| Formula | Case | Functional | Remark | Wave number (harmonic) [cm^-1] |
|---|---|---|---|---|
| Si(100)-(2×1):H with one H bonded to each Si of every dimer | band of the rock of CH3 bonded to C (mixed with the C-C stretch of CH2 bonded to C and Si; C-C stretch of CH3 bonded to C; the 2nd highest in wavenumber of 3 such; one mode per cell) at the reacting site after the step Si-H* + Si(nPr)Cl3 → Si-Si(nPr)Cl2* + HCl, in-plane cell area of 1.2 nm² | rev-vdW-DF2 | the product may have lower forms | 884 |
| a-Si3N4 surface (4.3 NH2 nm⁻², 4.3 NH nm⁻²) | band of the symmetric N-H stretch of weakly hydrogen-bonded NH2 bonded to Si (one mode per cell), in-plane cell area of 1.2 nm² | rev-vdW-DF2 | such values missed their lab check in r2SCAN+rVV10; one small patch, and a learned potential made the glass | 3334 |